DFT results

[r2SCAN+rVV10] amorphous Ta2O5 with 4.7 OH per nm², full inhibitor layer of 3-hexyne (bound by hexyne + H* → C6H11*), 1.27 nm² cell, 3.1 molecules per nm² (remark: one patch of a glass that a learned potential made; the slab has a lower form; this layer may not form): ⟨d(C–O)⟩ for bonds to the surface = 1.36 Å, average total Bader charge of the largest chemisorbed fragment of a molecule = 0.66 e, change in the surface-normal dipole moment per cell compared with the uninhibited surface, positive if its positive end is on the vacuum side = 0.23 e Å